First-principles data

Calculations on tetragonal Au4Pt4Zr in I4/mmm with MACE-MPA-0 (machine-learned potential) yield an atomic volume of 17.0 Å3/atom.

Calculations on the (11-20) surface plane of trigonal Ni2CoTi2Si4 in P3m1 (7.7 Å thick) with r²SCAN+rVV10 yield a γ_surf of 2.39 J/m2.

With rMS-RPBEl, we obtain for the (10-10) surface of Mg5Bi in P-62m (9.6 Å film) (remark: doubtful) a DOS near EF (about ±0.2 eV) of 0.585 states/eV per atom.

With LDA, we obtain for cubic Mo3As in Pm-3n an atomic volume of 14.5 Å3/atom.